{"compound": "nitrided Si(001)/SiO2 stack", "system": "Si atom (bonded to 2 N at 1.71 to 1.72 Å and 2 Si at 2.32 to 2.37 Å; bonded to the added N; 1.3 Å into the Si from the interface) at a regular Si-Si bond with added N (charge -1; 1.0 Å into the Si from the interface) in a stack", "method": "PBEsol ΔSCF on HSE06 geometries", "remark": "atoms' shifts narrowly missed their lab check; one small model of the interface; the frozen core made Si's shifts 12% too large in test molecules", "change in the same atom's Si 2p binding energy on introducing the defect [eV]": -0.52, "Si 2p ΔBE, initial-state part (with defect minus without, same atom) [eV]": -0.85, "final-state contribution to the Si 2p core-level shift relative to the same atom without the defect [eV]": 0.33}
{"compound": "zinc-blende CdTe", "space_group": "F-43m", "system": "interstitial B", "method": "r²SCAN+rVV10 with HSE06 band edges", "remark": "a lower state may be missing; spin-orbit coupling matters here, and is left out", "charge-state transition level (3+/+) referenced to the VBM [eV]": 0.35, "charge-state transition level (3+/+) under the CBM [eV]": 1.22}
{"compound": "bare Ni(111)", "system": "ordered monolayer of the amine C18H39N (R-NH2 → RNH2*, R = octadecyl)", "method": "BEEF-vdW on rev-vdW-DF2 geometries", "remark": "this kind of calculation missed its lab check", "grafting density σ with minimum energy per molecule (σ = 3.85, 4.81 or 5.5) [molecules/nm²]": 3.85}
{"compound": "InP", "system": "platinum-on-indium substitution, charge +1, spin 1, about Cs symmetry, nucleus: P with 1 Pt at 2.36 Å and 3 In at 2.60 to 2.61 Å, 2.36 Å from the atom with the most spin", "method": "PBEsol on HSE06 geometries", "remark": "the ground state is unsure; the isotropic part lacks core polarization; in a test radical the isotropic part was over 25% off the all-electron value", "isotropic hfcc a(³¹P) [MHz]": 131, "³¹P anisotropic hyperfine coupling constant b (A∥ = a + 2b) [MHz]": 25.9}
{"compound": "α-cristobalite SiO2(101) surface with 4.9 single silanol groups/nm²", "system": "reaction O-WF3(OH)2* + H2O → O-WF2(OH)3* + HF (co-reactant's ligand exchange; following O-H* + WF6 → O-WF5* + HF and then O-WF5* + H2O → O-WF4(OH)* + HF and then O-WF4(OH)* + H2O → O-WF3(OH)2* + HF; the grafted W is bonded to one O of the surface), periodic cell with a 1.63 nm² cross section", "method": "HSE06-D3(BJ)//r²SCAN+rVV10", "remark": "not checked against measurements", "ΔE_ads of the pre-reaction complex (negative when bound) [eV]": -0.82, "ΔE from infinitely separated reactants to infinitely separated products [eV]": 0.37, "reaction energy at the best site found, after byproduct desorption and relative to the separated reactants [eV]": 0.30, "energy of reaction with all products still adsorbed, relative to the isolated reactants [eV]": -0.17, "gaseous product desorption energy [eV]": 0.55}
{"compound": "Mo2N", "space_group": "I4_1/amd", "system": "osmium in an interstitial position", "method": "r2SCAN", "remark": "not checked against measurements; the host's order may not be its lowest; the perfect host can distort, which makes this less sure; the ideal crystal is unstable in this method; a lower, disordered structure isn't counted", "E_sol(Os) vs. bulk Os [eV]": 6.20}
{"compound": "NiSi", "space_group": "Pnma", "system": "pair of As atoms, each substituting for Si,, MnP prototype, 96 atoms in the defect-free supercell", "method": "RPBE on rescaled r²SCAN geometries", "remark": "not checked against measurements", "binding energy E_b in the most energetically favorable arrangement identified (positive values indicate attraction) [eV]": 0.027}
{"compound": "Y segregated at the Σ3 (111)[1-10] symmetric tilt grain boundary in fcc Cu", "system": "solute coverage of one atom per 0.66 nm²", "method": "RPBE", "remark": "only its sign in r2SCAN was checked against measurements", "Rice-Wang embrittlement energy per solute atom, signed negative for embrittlers and positive for cohesion enhancers, solute at its lowest-energy site on either fracture surface [eV]": -1.23}
{"compound": "hexagonal La2O3", "system": "gallium-on-lanthanum substitution", "method": "HSE06", "shortest Ga–O bond length, q = -2 [angstrom]": 2.14, "Ga dopant offset from the lattice site at q = -2 [angstrom]": 0.42}
{"compound": "OH/H-terminated GaAs(110), with one OH per surface Ga and one H per surface As", "system": "reaction O-H* + Si2Cl6 → O-Si(SiCl3)Cl2* + HCl (first ligand exchange; SiCl3 = trichlorosilyl), 1.35 nm² slab cell", "method": "HSE06-D3(BJ)//r²SCAN+rVV10", "remark": "not checked against measurements", "adsorption energy of the reactant before it reacts (negative values mean binding) [eV]": -1.03, "reaction energy after desorption of the gaseous product, relative to the separated reactants [eV]": -1.04, "E(adsorbed products) − E(separated reactants), before desorption [eV]": -1.27, "product desorption energy [eV]": 0.23}
{"compound": "the gas-phase ion-pair formation e⁻ + Si(OMe)3(dmae) → Si(OMe)2(dmae)⁺ + OCH3⁻ + e⁻", "system": "dmae: 2-dimethylaminoethoxo", "method": "r²SCAN-D4//ωB97X-D3(BJ)", "remark": "not checked against measurements", "E_th (thermochemical, 0 K) [eV]": 7.43}
{"compound": "TiSi2", "space_group": "Fddd", "system": "dissolved Y, rich limits set by the pure elements or spontaneous vacancies, ignoring other compounds", "method": "PBEsol on r²SCAN geometries", "remark": "the same calculation in r2SCAN missed its lab check; this route is in doubt", "equilibrium E_a for Ti-vacancy-assisted diffusion from the ground-state site, Ti-rich [eV]": 8.64, "activation energy for Ti-vacancy-mediated diffusion at equilibrium under Si-rich conditions, referenced to the most stable site [eV]": 5.93}